First-principles data

CdSnCl6 (space group R-3, no. 148) by r2SCAN+rVV10 -> crystallographic density Dx 3.79 g cm⁻³, E_compound − E_competing phases 16 meV per atom, cohesive energy 2.84 eV per atom
cubic BaSnO3 (space group Pm-3m, no. 221) by DD-r2SCANH with spin-orbit coupling -> bandgap difference (lowest direct − fundamental, DD-r2SCANH) 0.38 eV
AcOF (space group R-3m, no. 166) by r2SCAN+D4 -> magnetic moment 0.00 μ_B/atom
Si(001) surface with 4 added O and 1 added H (configuration 752007) by PBEsol -> total energy change from the initial state 0.03 eV
(110)-oriented PtTl2 surface (space group Fm-3m, no. 225) by r2SCAN+rVV10 -> surface energy σ 0.80 J m⁻²
Dy2NiSi2 (space group Immm, no. 71) by DFT-r2SCAN -> crystallographic density Dx 7.77 g cm⁻³, E_compound − E_competing phases 65 meV per atom, electronic density of states at the Fermi level N(EF) 0.53 per eV per atom
LaInF6 (space group P21/m, no. 11) by DFT-r2SCAN -> atomic volume 14.7 Å^3/atom
Na5(N3)Cl4 (space group C2/m, no. 12) by DD-RSH-CAM -> calculated band-gap energy 7.72 eV
Li12Te5I2 (space group R-3m, no. 166) by DFT-HSE06 -> calculated band-gap energy 3.37 eV
(11-20)-oriented ScMo6S8 surface (space group R-3, no. 148) by DFT-r2SCAN -> surface energy σ 0.50 J m⁻²
Al2Ti5N3 (space group R-3m, no. 166) by DFT-r2SCAN -> calculated band-gap energy 0.00 eV
(010)-oriented KHF2 surface (space group Pnnm, no. 58) by r2SCAN+rVV10 -> surface energy σ 0.21 J m⁻²